Crystal  Space group  Functional  G [GPa]  Modulus of elasticity [GPa]  Transverse contraction ratio  Density [g/cm^3]  K [GPa]  Ranganathan–Ostoja-Starzewski anisotropy index
tetragonal AgMnHf2  P4/mmm, tetragonal  r²SCAN  49.0  132  0.34  12.2  137  1.0
orthorhombic RbYSe2O6  Pnma, orthorhombic  r²SCAN  16.6  41.8  0.26  4.04  23.0  2.8
hexagonal ZrScN  P-6m2, hexagonal  r²SCAN  67.7  172  0.27  5.22  123  1.7
orthorhombic Ga4Y  Imma, orthorhombic  r²SCAN  34.8  90.5  0.30  6.53  75.1  0.54